Calculated properties

Calculations on neutral V$_{\mathrm{Sn}}$ in GeSi$_{3}$C$_{3}$Sn (space group Pmm2) (32-atom cell, from the pure elements) with PBE+D3(BJ) (remark: doubtful: it includes the strain energy of another functional's geometry) yield a defect formation energy of 0.41 eV.
With DFT (PBEsol), we obtain for a (010) slab of Rb$_{2}$CaHfSe$_{4}$ (space group C2/m) (8.1 Å film) a surface energy of 0.34 J/m2.